DFT results

Q: What does r2SCAN+rVV10 give for SrPdCl6 (F-43m)?
A: The crystallographic density D$_x$ is 3.29 g/cm³, the decomposition energy (negative if stable) is 65 meV atom⁻¹ and the E$_{coh}$ is 3.21 eV per atom.

Q: What does r2SCAN meta-GGA give for La3DyC8 (P4/mmm)?
A: The crystallographic density D$_x$ is 5.72 g/cm³, the decomposition energy (negative if stable) is 43 meV atom⁻¹ and the DOS at E$_F$ is 0.32 per eV per atom.

Task: estimate the r2SCAN meta-GGA result for ZnCu$_2$Hf (#225).
Answer: crystallographic density D$_x$ 10.76 g/cm³, decomposition energy (negative if stable) -2 meV atom⁻¹, E$_{coh}$ 4.12 eV per atom and DOS at E$_F$ 0.31 per eV per atom

Task: estimate the rev-vdW-DF2 result for TlAs$_4$O$_6$Br (#191).
Answer: crystallographic density D$_x$ 5.08 g/cm³ and decomposition energy (negative if stable) -2 meV atom⁻¹

Q: What does GGA-PBE give for Mn$_3$GeC (#166)?
A: The crystallographic density D$_x$ is 7.40 g/cm³, the decomposition energy (negative if stable) is 61 meV atom⁻¹, the E$_{coh}$ is 4.72 eV per atom and the DOS at E$_F$ is 0.63 per eV per atom.

Task: estimate the GGA-PBEsol result for Na$_3$K$_7$Cl$_{10}$ (#65).
Answer: crystallographic density D$_x$ 2.05 g/cm³
As measured, Na0.3K0.7Cl (alloy, Fm-3m) has a density of 2.0217 g/cm³ (X-ray density from lattice constant).

Task: estimate the r2SCAN meta-GGA result for RuTc$_3$ (#221).
Answer: crystallographic density D$_x$ 11.65 g/cm³, decomposition energy (negative if stable) 97 meV atom⁻¹, E$_{coh}$ 6.22 eV per atom and DOS at E$_F$ 0.96 per eV per atom

Task: estimate the r2SCAN+rVV10 result for IrNaK$_2$F$_6$ (#225).
Answer: crystallographic density D$_x$ 4.69 g/cm³, decomposition energy (negative if stable) -8 meV atom⁻¹ and E$_{coh}$ 4.15 eV per atom

Task: estimate the r2SCAN meta-GGA result for BeZnCaN$_2$ (#156).
Answer: crystallographic density D$_x$ 4.32 g/cm³, decomposition energy (negative if stable) 194 meV atom⁻¹ and E$_{coh}$ 4.10 eV per atom

Task: estimate the r2SCAN+D4 result for Cu2PtBr6 (R-3).
Answer: crystallographic density D$_x$ 5.87 g/cm³

Q: What does r2SCAN meta-GGA give for ZnCsAs (#74)?
A: The crystallographic density D$_x$ is 4.36 g/cm³, the decomposition energy (negative if stable) is 31 meV atom⁻¹ and the E$_{coh}$ is 2.21 eV per atom.

Task: estimate the GGA-PBEsol result for MgPb3 (Pm-3m).
Answer: crystallographic density D$_x$ 9.60 g/cm³ and DOS at E$_F$ 0.28 per eV per atom

Task: estimate the r2SCAN meta-GGA result for Y2IrPtP2 (Imm2, No. 44) (spin polarization neglected).
Answer: crystallographic density D$_x$ 9.19 g/cm³ and DOS at E$_F$ 0.394 per eV per atom

Task: estimate the r2SCAN meta-GGA result for V3Fe5H (P4/mmm).
Answer: crystallographic density D$_x$ 7.12 g/cm³, decomposition energy (negative if stable) 68 meV atom⁻¹, E$_{coh}$ 4.49 eV per atom and DOS at E$_F$ 0.61 per eV per atom

Task: estimate the r2SCAN meta-GGA result for AlKTe$_2$ (#122).
Answer: crystallographic density D$_x$ 3.67 g/cm³, decomposition energy (negative if stable) 38 meV atom⁻¹ and E$_{coh}$ 3.18 eV per atom

Q: What does r2SCAN meta-GGA give for AlNaF$_4$ (#14)?
A: The crystallographic density D$_x$ is 3.06 g/cm³, the decomposition energy (negative if stable) is 11 meV atom⁻¹ and the E$_{coh}$ is 4.97 eV per atom.